Q: What does DFT-r2SCAN give for Sr2YbReO6 [Fm-3m, No. 225]?
A: The DOS at E_F is 0.51 per eV per atom.

Q: What does DFT-r2SCAN give for Au-197 Moessbauer spectrometry of Sc6Pd5Au [Cmmm, No. 65]?
A: The Au quadrupole splitting is -0.16 mm/s.

Task: estimate the r2SCAN + spin-orbit coupling result for ThCr4Al8 [I4/mmm, No. 139].
Answer: anisotropy constant K 1.07 MJ/m³ and E_MAE 0.36 meV per magnetic atom

Task: estimate the HSE06 + spin-orbit coupling result for the ZnTe0.3125S0.6875/ZnSe heterojunction, (001) orientation, at the in-plane lattice constant of ZnSe (remark: the hole barrier from the first layer into the second missed its lab check).
Answer: conduction band offset ΔE_c (positive if lower in ZnTe0.3125S0.6875) -0.200 eV

Task: estimate the DFT-r2SCAN result for Sc5Ga2Te [I4/mcm, No. 140].
Answer: magnon stiffness 984 meV Å² and micromagnetic exchange stiffness 7.0 pJ/m

Task: estimate the DD-RSH-CAM result for substitutional Ni on the Sn site in Ag2CdSnSeS3 [Cm, No. 8].
Answer: double acceptor level (-1/-2) above E_v 0.75 eV and double acceptor level (-1/-2) below E_c 0.74 eV

Q: What does r2SCAN + spin-orbit coupling give for AgRuCl6 [R-3, No. 148]?
A: The orbital magnetic moment of ruthenium with spins along [0.05 −0.13 1] is 0.025 μ_B, the orbital magnetic moment of chlorine with spins along [0.05 −0.13 1] is 0.006 μ_B, the orbital magnetic moment of ruthenium with spins along [1 0.52 0] is 0.021 μ_B and the orbital magnetic moment of chlorine with spins along [1 0.52 0] is 0.005 μ_B.

Q: What does DFT-r2SCAN give for Au-197 Moessbauer spectrometry of MgPdAu [P6_3/mmc, No. 194]?
A: The Au quadrupole splitting is 1.38 mm/s, the electric field gradient (EFG) V_zz at gold nuclei is 13.0 ×10²¹ V/m² and the EFG asymmetry (Au) is 0.00.

Task: estimate the DFT-r2SCAN result for Y5AlGe2 [I4/mcm, No. 140].
Answer: computed band-gap energy 0.0 eV

Q: What does r2SCAN with HSE06 band edges give for substitutional Cr on the Ti site in SrTiN2 [P4/nmm, No. 129] (remark: further charges may be stable)?
A: The double donor level (+2/+1) above E_v is 0.36 eV and the donor level (+1/0) below E_c is 0.26 eV.

Task: estimate the r2SCAN with HSE06 band edges result for interstitial O in SrY2O4 (strontium yttrium oxide) [Fd-3m, No. 227] (defect formation energy minimized over growth conditions).
Answer: formation energy in the +1 charge state with the Fermi level at the valence band maximum 0.77 eV

Q: What does r2SCAN+rVV10 with HSE06 band edges give for Sb (0001) on LiGaO2 (100) (β-NaFeO2 type)?
A: The n-type barrier height is 1.68 eV.